[r2SCAN] Sc2InS in P63/mmc: √⟨v_F²⟩ = 4.20 10⁵ m/s, plasma frequency for light polarized along a = 3.75 eV, plasma frequency ω_p along b = 3.75 eV, c-axis plasma frequency = 2.27 eV
[r2SCAN] KPb4Se5 in #12: √⟨v_F²⟩ = 2.34 10⁵ m/s
[r2SCAN] Li2SrBi2 in #129: √⟨v_F²⟩ = 9.70 10⁵ m/s, plasma frequency for light polarized along a = 5.81 eV, plasma frequency ω_p along b = 5.81 eV, c-axis plasma frequency = 0.76 eV
[r2SCAN] Y2B3 in #63: √⟨v_F²⟩ = 4.54 10⁵ m/s, plasma frequency for light polarized along a = 2.86 eV, plasma frequency ω_p along b = 2.25 eV, c-axis plasma frequency = 4.58 eV
[r2SCAN] HfN in #187: √⟨v_F²⟩ = 1.85 10⁵ m/s, plasma frequency for light polarized along a = 0.50 eV, plasma frequency ω_p along b = 0.50 eV, c-axis plasma frequency = 0.90 eV
[r2SCAN] AuZnGa in F-43m: √⟨v_F²⟩ = 12.90 10⁵ m/s, plasma frequency for light polarized along a = 8.75 eV, plasma frequency ω_p along b = 8.75 eV, c-axis plasma frequency = 8.75 eV
[r2SCAN] gamma TiAl: √⟨v_F²⟩ = 3.85 10⁵ m/s, plasma frequency for light polarized along a = 4.50 eV, plasma frequency ω_p along b = 4.50 eV, c-axis plasma frequency = 3.68 eV
[r2SCAN] SbTe2 in #164: √⟨v_F²⟩ = 10.58 10⁵ m/s, plasma frequency for light polarized along a = 6.94 eV, plasma frequency ω_p along b = 6.94 eV, c-axis plasma frequency = 8.13 eV, in-plane ⟨ω_p⟩ (r2SCAN) = 6.94 eV